compound & symmetry & theory & average distance from Se to its 4 nearest neighbors [angstrom] \\
\hline
Zn2SeO & Cmmm, #65 & PBE & 2.460 \\